DFT results

formula & space group & system & lab value & functional & result \\
\hline
GeBiTe3 & R-3 & - & - & B1WC & computed min. direct gap 0.757 eV \\
AlAgS2 & Pna2_1 & - & AlAgS2 (chalcopyrite, I-42d): band gap = 3.13 eV & vdW-DF-cx & computed min. direct gap 2.080 eV \\
Al2MgO4 spinel & Fd-3m & uniaxially strained by +0.75% along [111] & - & HSE06 & computed min. direct gap 7.144 eV; median energy of optical excitations 15.05 eV; strain energy per atom 0.561 meV atom⁻¹; σ_uniaxial (tensile > 0) 2.776 GPa \\
GeTiO3 & P4mm & same cell size and shape as GeZrO3 & - & PBEsol & computed min. direct gap 2.601 eV \\
ordered Hf0.5Zr0.5O2 & I4_1/a & (001) biaxial strain, ε = +1% & - & HSE06@PBE & computed min. direct gap 6.199 eV \\
InGaMgO4 & R3m & - & - & LDA & computed min. direct gap 2.242 eV \\
UBa2Na2O2S4 & P-1 & (001) biaxial strain, ε = +4.5% & - & DD-r²SCANH & computed min. direct gap 3.309 eV \\
PdMnO4 & P2_1/c & - & - & r²SCAN & computed min. direct gap 0.392 eV \\
SnBr4 & C2/c & at a pressure of 8 GPa & - & HSE06+D3 & computed min. direct gap 3.175 eV; hole conductivity effective mass (directional harmonic mean) 0.589 m_0 \\
NiFr2F6 & Fm-3m & - & - & r²SCAN & computed min. direct gap 2.413 eV \\
Mg3BN3 & P4/mmm & +1.5% uniaxial strain along [001], other dimensions held & - & HSE12s & computed min. direct gap 1.755 eV \\
In2AlP2As & P3m1 & -0.8% biaxial strain in the (0001) plane & - & r²SCANh & computed min. direct gap 1.580 eV \\